Simulation summary

Formula	Symmetry	Method	Density of states within about 0.2 eV of the Fermi level [states/eV per atom]
NbTaCo$_{6}$	P4/mmm	r²SCAN	0.687